[PBEsol] tantalum pentoxide (space group Pmmn, No. 59), [010] axis strained uniaxially by +1.5%: hole mass (harmonic mean over directions) = 2.218 m_e, energy relative to the unstrained cell = 2.380 meV/atom, uniaxial stress, positive in tension = 3.884 GPa
[LDA] Ge3SiO8 (space group Immm, No. 71), [100] axis strained uniaxially by -3.6%: hole mass (harmonic mean over directions) = 1.280 m_e, energy relative to the unstrained cell = 19.32 meV/atom, uniaxial stress, positive in tension = -19.69 GPa
[PBEsol] SiGe (space group I-4m2, No. 119), -1.6% biaxial strain parallel to (001) (remark: doubtful: the gap is so narrow that the bands may be inverted): hole mass (harmonic mean over directions) = 0.147 m_e
[r2SCAN] WSn2SiO8 (space group R3m, No. 160), at 2 GPa: hole mass (harmonic mean over directions) = 3.005 m_e
[GLLB-SC] BaGe6N8 (space group Imm2): hole mass (harmonic mean over directions) = 1.601 m_e
[r2SCAN] Zr3HfO8 (space group P-4m2, No. 115) (remark: doubtful): hole mass (harmonic mean over directions) = 1.587 m_e
[r2SCAN] SnTeO4 (space group Cmmm): hole mass (harmonic mean over directions) = 0.632 m_e
[LDA+U] K2ZnC2O6 (space group R-3m) (remark: doubtful): hole mass (harmonic mean over directions) = 1.526 m_e
[PBEsol+D3(BJ)] BeMgSe2 (space group P63mc, No. 186): hole mass (harmonic mean over directions) = 0.527 m_e
[r2SCAN] Zr2SrPbO6 (space group P4/mmm, No. 123) (remark: doubtful): hole mass (harmonic mean over directions) = 1.512 m_e
[mBJ] β-lithium gallate, -0.5% biaxial strain parallel to (010): hole mass (harmonic mean over directions) = 1.528 m_e
[PBEsol] SnTiPb2O6 (space group P4/mmm, No. 123): hole mass (harmonic mean over directions) = 0.468 m_e
[PBE] GaInAl2O6 (space group R3, No. 146), +2% biaxial strain parallel to (0001) (remark: doubtful): hole mass (harmonic mean over directions) = 1.862 m_e
[LDA] cesium lead iodide (space group Pm-3m, No. 221): hole mass (harmonic mean over directions) = 0.084 m_e, shear modulus (Hill average) = 8.35 GPa, Young's modulus (Hill average) = 22.05 GPa, elastic constant C11 = 51.10 GPa, elastic constant C12 = 5.20 GPa
[PBE] ZnLiCsF4 (space group P4/mmm, No. 123), at 8 GPa: hole mass (harmonic mean over directions) = 1.429 m_e
[LDA] BaSrHfZrO6 (space group Pmmm), +1% uniaxial strain along [001] (remark: doubtful): hole mass (harmonic mean over directions) = 1.204 m_e
[PBE] YScO3 (space group R32, No. 155) (remark: doubtful): hole mass (harmonic mean over directions) = 1.947 m_e
[PBEsol] SnGeSeS3 (space group P1, No. 1), -1.5% uniaxial deformation along [001], cell otherwise fixed (remark: doubtful): hole mass (harmonic mean over directions) = 0.496 m_e
[PBE] AlGaN2 (space group P3m1, No. 156), +1.5% uniaxial deformation along [0001], cell otherwise fixed: hole mass (harmonic mean over directions) = 0.682 m_e, energy relative to the unstrained cell = 2.738 meV/atom, uniaxial stress, positive in tension = 5.369 GPa
[optB86b-vdW] Ge2N2O (space group Cc, No. 9), [010] axis strained uniaxially by +0.5%: hole mass (harmonic mean over directions) = 1.892 m_e
[PBEsol] SnHf3O8 (space group P3m1), -1% biaxial strain in the (10-10) plane: hole mass (harmonic mean over directions) = 1.742 m_e, energy relative to the unstrained cell = 1.409 meV/atom, mean in-plane stress, positive in tension = -0.694 GPa
[revTPSS] SnMg4SiO8 (space group P3m1, No. 156), [0001] axis strained uniaxially by +0.5%: hole mass (harmonic mean over directions) = 3.243 m_e, energy relative to the unstrained cell = 0.192 meV/atom, uniaxial stress, positive in tension = 1.328 GPa
[rev-vdW-DF2] Ge4SSe2Te (space group Pm, No. 6): hole mass (harmonic mean over directions) = 0.947 m_e
[PBE+D3] Pb2O3 (space group Cmcm), +2% uniaxial strain along [100] (remark: doubtful): hole mass (harmonic mean over directions) = 1.350 m_e
[PBEsol+D3(BJ)] AlGaO3 (space group Cm, No. 8), at 6 GPa (remark: doubtful): hole mass (harmonic mean over directions) = 3.304 m_e
[PBEsol] Ti2InLiO6 (space group R3, No. 146) (remark: doubtful): hole mass (harmonic mean over directions) = 1.566 m_e
[PBE] Cu4NCl (space group P-43m, No. 215) (remark: doubtful): hole mass (harmonic mean over directions) = 1.235 m_e
[r2SCAN] WO3 (space group Cmcm), +4.5% shear strain between [001] and [100] (remark: doubtful): hole mass (harmonic mean over directions) = 1.568 m_e
[PBE+D3(BJ)] Sn3Ge3N8 (space group R-3m, No. 166) (remark: doubtful): hole mass (harmonic mean over directions) = 1.152 m_e
[LDA] tungsten sulfoselenide (space group P-6m2, No. 187), +1.2% biaxial strain parallel to (0001): hole mass (harmonic mean over directions) = 0.693 m_e
[PBE] Sn2GeSiO8 (space group Cmm2, No. 35): hole mass (harmonic mean over directions) = 1.571 m_e, shear modulus (Hill average) = 109.9 GPa, Young's modulus (Hill average) = 277.3 GPa
[r2SCAN] SnSiO4 (space group Cmmm, No. 65): hole mass (harmonic mean over directions) = 1.370 m_e